First-principles data

Crystal & Space group & System & Functional & Remark & Result \\
\hline
Ru & P6$_{3}$/mmc, #194 & random substitution of ruthenium by manganese, concentration of 12.0 per 100 lattice sites, magnetic moments initialized parallel, no lattice vibrations, isotropic average, spin-up and spin-down channels conducting in parallel & LDA + Kubo-Greenwood on PBEsol geometries & the extrapolation to zero broadening is over 20% unsure; spin mixing could raise it; functionals differ widely on it & residual (zero-temperature) resistivity 3.0 μΩ·cm; residual resistivity per unit defect concentration 0.25 μΩ cm per % of sites \\
W$_{72}$Si$_{18}$C$_{10}$ with an amorphous structure & - & liquid-quenched, without atomic vibrations & LDA + Kubo-Greenwood on PBEsol geometries & the same calculation in r2SCAN missed its lab check on glasses; a learned potential made the glass & residual electrical resistivity ρ$_{res}$ 153 μΩ·cm \\
RhSi & Pnma & antisite disorder, long-range order parameter 0.50, where 1 is ordered and 0 random, atoms at rest, averaged over directions & r2SCAN + Kubo-Greenwood on PBEsol geometries & not checked against measurements; the lattice partly rebuilt itself on relaxing; a cell changed shape, which a film might not allow; not fully relaxed & residual (zero-temperature) resistivity 257 μΩ·cm \\
ZrSi2 & Cmcm & randomly placed interstitial O atoms, 5.9 per 100 lattice sites, atoms at rest, averaged over directions & PBEsol + Kubo-Greenwood & not checked against measurements & residual (zero-temperature) resistivity 105 μΩ·cm; residual resistivity per unit defect concentration 18 μΩ cm per % of sites \\
ZrN & Fm-3m, #225 & random substitution of zirconium by tantalum, concentration 6% on the zirconium sublattice, 2.9 per 100 sites overall, frozen ions, orientationally averaged & r2SCAN + Kubo-Greenwood on PBEsol geometries & spin-orbit coupling, which is left out, could raise it & residual (zero-temperature) resistivity 2.8 μΩ·cm; residual resistivity per unit defect concentration 0.97 μΩ cm per % of sites \\
Al & Fm-3m, #225 & random substitution of aluminum by arsenic, 2.9 defects per 100 lattice sites, static lattice, directionally averaged & LDA + Kubo-Greenwood on PBEsol geometries & - & residual (zero-temperature) resistivity 4.5 μΩ·cm; residual resistivity per unit defect concentration 1.6 μΩ cm per % of sites \\
Ni$_{30}$Al$_{45}$N$_{25}$ with an amorphous structure & - & liquid-quenched, without atomic vibrations & PBEsol + Kubo-Greenwood & the same calculation in r2SCAN missed its lab check on glasses; the true value may be far higher, owing to localization; its elements have begun to separate, so it may depend on the cell's size; not fully relaxed; a learned potential made the glass & residual electrical resistivity ρ$_{res}$ 338 μΩ·cm \\
AlNi & Pm-3m, #221 & random substitution of nickel by chlorine, concentration 12% on the nickel sublattice, 6.1 per 100 sites overall, frozen ions, orientationally averaged & r2SCAN + Kubo-Greenwood on PBEsol geometries & many defects may have changed form on relaxing & residual (zero-temperature) resistivity 101 μΩ·cm; residual resistivity per unit defect concentration 16 μΩ cm per % of sites \\
Rh & Fm-3m, #225 & random substitution of rhodium by magnesium, 12.0 defects per 100 lattice sites, static lattice, directionally averaged & r2SCAN + Kubo-Greenwood on PBEsol geometries & - & residual (zero-temperature) resistivity 41.0 μΩ·cm; residual resistivity per unit defect concentration 3.4 μΩ cm per % of sites \\
LaAl$_{2}$ & Fd-3m, #227 & random substitution of lanthanum by aluminum, concentration 18% on the lanthanum sublattice, 5.9 per 100 sites overall, frozen ions, orientationally averaged & LDA + Kubo-Greenwood on PBEsol geometries & - & residual (zero-temperature) resistivity 90.8 μΩ·cm; residual resistivity per unit defect concentration 15 μΩ cm per % of sites \\
Ni3Al & Pm-3m & randomly placed Al vacancies, 2.9 per 100 lattice sites, or 12% of the Al sites, begun with parallel moments, atoms at rest, averaged over directions, two spin channels in parallel & r2SCAN + Kubo-Greenwood on PBEsol geometries & the extrapolation to zero broadening is over 20% unsure; spin mixing could raise it; spin-orbit coupling, which is left out, would probably raise it; any ferromagnetism of this host is weak, and may not be real; this functional tends to overestimate metals' moments & residual (zero-temperature) resistivity 22.4 μΩ·cm; residual resistivity per unit defect concentration 7.8 μΩ cm per % of sites \\
Ni$_{2}$Si & Pnma, #62 & random substitution of silicon by nickel, defect site fraction 6.2/100 overall, 19% on Si sites, FM initial guess, static ions, mean over x, y and z, σ = σ_↑ + σ_↓ & PBEsol + Kubo-Greenwood & spin mixing could raise it & residual (zero-temperature) resistivity 79.5 μΩ·cm; residual resistivity per unit defect concentration 13 μΩ cm per % of sites \\